Simulation summary

Formula	System	Theory	Remark	Result
Ru(0001)-p(2×2)-O (θ = 1/4, hcp sites)	Cl atom (bonded to 3 Ru of the surface) of reacted SnCl4 (split into Cl3Sn (on O and Ru) and Cl (on Ru)), coverage 0.99 per nm²	RPBE ΔSCF on r2SCAN+rVV10 geometries	not checked against measurements; other products may be lower	Cl 2p3/2 core-electron binding energy shift (ΔCEBE) relative to Cl bound to Sn in an isolated SnCl4 molecule once the adsorbate-free substrate's work function is added -2.60 eV
SiO2(101) (α-cristobalite, single SiOH: 4.9 nm⁻²)	Cl atom (in ClH2Si; bonded to Si; accepting an H bond from O) of the adsorbed product of the step O-SiMe3* + SiH2Cl2 → O-SiH2Cl* + SiMe3Cl (earlier: SiMe3(NMe2) binds at O-H and loses NMe2 as HNMe2), coverage 0.61 per nm²	HSE06 ΔSCF on r2SCAN+rVV10 geometries	not checked against measurements; the product may have lower forms	chemical shift ΔE_b of the chlorine 2p3/2 binding energy relative to chlorine bonded to silicon in SiH2Cl2 vapour -0.49 eV
bare C54-phase TiSi2(001)	Cl atom (in Cl3Si; bonded to Si) of reacted SiCl4 (split into Cl3Si (on Si and Ti) and Cl (on Ti)), coverage 0.64 per nm²	r2SCAN ΔSCF on r2SCAN+rVV10 geometries	not checked against measurements; the thin slab distorts; the surface is metastable, as it has a lower form; other products may be lower	Cl 2p3/2 core-electron binding energy shift (ΔCEBE) relative to Cl bound to Si in an isolated SiCl4 molecule once the adsorbate-free substrate's work function is added -2.89 eV; initial-state Cl 2p3/2 chemical shift referenced to Si-bonded Cl in the free SiCl4 molecule, after adding the surface's pre-adsorption work function -0.48 eV; final-state component ΔE_final of the Cl 2p3/2 shift from Cl bonded to Si in SiCl4 gas, after addition of the work function of the surface without adsorbate -2.41 eV
bare m-ZrO2(-111) surface	Cl atom (in AlCl2; bonded to Al) of reacted AlCl3 (split into AlCl2 (on O and Zr) and Cl (on Zr)), coverage 0.75 per nm²	PBEsol ΔSCF on r2SCAN+rVV10 geometries	not checked against measurements; other products may be lower	chemical shift ΔE_b of the chlorine 2p3/2 binding energy relative to chlorine bonded to aluminum in AlCl3 vapour -2.59 eV
hydroxylated monoclinic HfO2(-111), with 2.3 terminal OH and 2.3 bridging OH per nm²	Cl atom (bonded to Si; one of 3 alike) of intact adsorbed Si2Cl6, coverage 0.76 per nm²	PBEsol ΔSCF on r2SCAN+rVV10 geometries	not checked against measurements; partly dissociated, with a bond stretched by over 18%; at best metastable, as a reacted form is lower	chemical shift ΔE_b of the chlorine 2p3/2 binding energy relative to chlorine bonded to silicon in Si2Cl6 vapour -1.94 eV
amorphous Al2O3 with 7.2 OH per nm²	Cl atom (in Cl2Si; bonded to Si; one of 2 alike) of reacted SiCl2 (turned into Cl2HOSi (with OH from the slab, on Al)), coverage 0.90 per nm²	PBEsol ΔSCF on r2SCAN+rVV10 geometries	not checked against measurements; one small patch, and a learned potential made the glass; the surface is metastable, as it has a lower form; other products may be lower	chemical shift ΔE_b of the chlorine 2p3/2 binding energy relative to chlorine bonded to silicon in SiCl2 vapour -1.98 eV
bare W(110)	Cl atom (bonded to 3 W of the surface; one of 2 alike) of reacted BCl3 (split into BCl (on W) and 2 × Cl (on W)), coverage 0.88 per nm²	RPBE ΔSCF on r2SCAN+rVV10 geometries	not checked against measurements; other products may be lower	Cl 2p3/2 core-electron binding energy shift (ΔCEBE) relative to Cl bound to B in an isolated BCl3 molecule once the adsorbate-free substrate's work function is added -2.49 eV
bare Cu(111)	Cl atom (bonded to 3 Cu of the surface) of reacted ZnCl2 (split into ClZn (on Cu) and Cl (on Cu)), coverage 1.14 per nm²	r2SCAN ΔSCF on r2SCAN+rVV10 geometries	not checked against measurements; other products may be lower	Cl 2p3/2 core-electron binding energy shift (ΔCEBE) relative to Cl bound to Zn in an isolated ZnCl2 molecule once the adsorbate-free substrate's work function is added -2.94 eV; initial-state Cl 2p3/2 chemical shift referenced to Zn-bonded Cl in the free ZnCl2 molecule, after adding the surface's pre-adsorption work function 0.36 eV; final-state component ΔE_final of the Cl 2p3/2 shift from Cl bonded to Zn in ZnCl2 gas, after addition of the work function of the surface without adsorbate -3.30 eV
bare NiSi(010), in the setting Pnma, whose b is the shortest axis	Cl atom (bonded to Sn, and to Ni of the surface) of intact adsorbed SnCl4, coverage 0.89 per nm²	PBEsol ΔSCF on r2SCAN+rVV10 geometries	not checked against measurements; the thin slab distorts; the surface is metastable, as it has a lower form; partly dissociated, with a bond stretched by over 18%; at best metastable, as a reacted form is lower	Cl 2p3/2 core-electron binding energy shift (ΔCEBE) relative to Cl bound to Sn in an isolated SnCl4 molecule once the adsorbate-free substrate's work function is added -2.95 eV
clean RuAl(110)	Cl atom (in ClGe; bonded to Ge) of reacted GeCl4 (split into ClGe (on Ru) and 3 × Cl (on Al and Ru)), coverage 1.00 per nm²	RPBE ΔSCF on r2SCAN+rVV10 geometries	not checked against measurements; other products may be lower; a charge-transfer final state, so the main line may lie higher	Cl 2p3/2 core-electron binding energy shift (ΔCEBE) relative to Cl bound to Ge in an isolated GeCl4 molecule once the adsorbate-free substrate's work function is added -3.34 eV
bare a-InGaZnO4	Cl atom (bonded to In, and to In of the surface) of intact adsorbed InCl3, coverage 0.86 per nm²	r2SCAN ΔSCF on r2SCAN+rVV10 geometries	not checked against measurements; one small patch, and a learned potential made the glass	chemical shift ΔE_b of the chlorine 2p3/2 binding energy relative to chlorine bonded to indium in InCl3 vapour -1.31 eV; Cl 2p3/2 BE shift, initial-state part (reference: Cl bonded to In in gas-phase InCl3) 0.03 eV; Cl 2p3/2 final-state shift (screening part only) vs. In-bonded Cl in InCl3(g) -1.34 eV
OH/H-terminated Si(100)-(2×1) (one of each per dimer, all OH on the same side of the dimer row)	Cl atom (in ClMoO2; bonded to Mo) of the adsorbed product of the step O-H* + MoO2Cl2 → O-MoO2Cl* + HCl, coverage 0.85 per nm²	PBEsol ΔSCF on r2SCAN+rVV10 geometries	not checked against measurements; the product may have lower forms; less sure, as electrons probably drifted into a level that the hole pulls down	chemical shift ΔE_b of the chlorine 2p3/2 binding energy relative to chlorine bonded to molybdenum in MoO2Cl2 vapour -2.58 eV
clean Mo(110)	Cl atom (in Cl3Ta; bonded to Ta, and to 2 Mo of the surface) of reacted TaCl5 (split into Cl3Ta (on Mo) and 2 × Cl (on Mo)), coverage 0.89 per nm²	PBEsol ΔSCF on r2SCAN+rVV10 geometries	not checked against measurements; other products may be lower	Cl 2p3/2 binding energy shift relative to the average over inequivalent Cl atoms bonded to Ta in gas-phase TaCl5, with the adsorbate-free surface's work function added -1.69 eV
bare TiN(100)	Cl atom (in C3H7Cl2Si; bonded to Si, and to Ti of the surface; one of 2 alike) of reacted Si(nPr)Cl3 (split into C3H7Cl2Si (on Ti) and Cl (on Ti)), coverage 0.86 per nm²	RPBE ΔSCF on r2SCAN+rVV10 geometries	not checked against measurements; other products may be lower	core-level Cl 2p3/2 binding-energy shift (relative to Cl bonded to Si in gaseous Si(nPr)Cl3, after adding the adsorbate-free surface's work function) -3.65 eV
β-Si3N4(0001) with 6.0 NH2 and 6.0 NH per nm²	Cl atom (in Cl3H3MoN2; bonded to Mo; one of 3 alike) of the adsorbed product of the step N-MoCl4* + N2H4 → N-MoCl3(NHNH2)* + HCl (earlier: MoCl5 binds at N-H and loses Cl as HCl), coverage 0.67 per nm²	PBEsol ΔSCF on r2SCAN+rVV10 geometries	not checked against measurements; the product may have lower forms	chemical shift ΔE_b of the chlorine 2p3/2 binding energy relative to chlorine bonded to hydrogen in HCl vapour -5.39 eV
clean GaN(10-10)	Cl atom (in Cl2MoO2; bonded to Mo, and to Ga of the surface) of reacted MoO2Cl2 (split into ClMoO2 (on Ga and N) and Cl (on Ga)), coverage 1.01 per nm²	r2SCAN ΔSCF on r2SCAN+rVV10 geometries	not checked against measurements; other products may be lower	chemical shift ΔE_b of the chlorine 2p3/2 binding energy relative to chlorine bonded to molybdenum in MoO2Cl2 vapour -2.64 eV; Cl 2p3/2 BE shift, initial-state part (reference: Cl bonded to Mo in gas-phase MoO2Cl2) -1.20 eV; Cl 2p3/2 final-state shift (screening part only) vs. Mo-bonded Cl in MoO2Cl2(g) -1.44 eV